SrLa7Cu4Sn4O24 (space group Pm), 119Sn Mössbauer spectrum / r²SCAN / mean isomer shift against CaSnO3 or SnO2: 0.14 mm/s
Rb2BeSiSe4 (space group Fddd) / r²SCAN+rVV10 / hole mass (along a): 0.87 m_e / hole mass (along b): 0.96 m_e / hole mass (along c): 13 m_e